First-principles data

formula, space group, case, functional, remark, result
Bi2Sb4Te9, -, "neutral Te vacancy (site 8 of 9) in a sheet, 30-atom cell", PBE+D3(BJ), -, ionization potential (IP) 4.9 eV
rhombohedral SnSiC2, R3m, -, PBE, -, directional harmonic mean hole mass ⟨1/m_h*⟩⁻¹ 0.393 m_0; Hill-averaged shear modulus G_H 114.6 GPa; Young's modulus (Voigt–Reuss–Hill average) 277.0 GPa; elastic tensor component C11 325.5 GPa; elastic tensor component C12 80.67 GPa
trigonal MoWS3Se, P3m1, -, GFN1-xTB (tight binding), doubtful: it relaxed to a cell whose proportions differ from the given one's by over 8%, theoretical widest gap in the density of states around E_F 0.708 eV; theoretical occupied-unoccupied gap 0.708 eV
monoclinic NbBiS2Se2, Pm, -, LDA, doubtful: the gap is so narrow that the bands may be crossed or inverted, theoretical min. direct gap 0.200 eV
MgSn2Br6, P-31m, -, PBEsol, -, θ_D from the mean sound velocity 166.7 K
cubic Ga4Sb3As, P-43m, -, TPSS, doubtful: it includes the strain energy of another functional's geometry, energy relative to the composition-weighted average of GaAs and GaSb in their F-43m forms 20.80 meV atom⁻¹
Ag2O8IBr, I-4, -, PBEsol, -, cell length a 5.214 Å; cell length c 11.93 Å
monoclinic Ni3PtSi4, Pm, "V_Ni (q = 0) center (site 2 of 3), pure-element reservoirs, 32-atom supercell", SevenNet-l3i5 (machine-learned potential), -, defect formation energy 1.4 eV